DFT results

Na₂TeO₃ (space group #147) / r2SCAN / theoretical energy gap: 3.67 eV
Rb₂SnBr₅Cl (space group #8) / vdW-DF3-opt2 / theoretical energy gap: 1.15 eV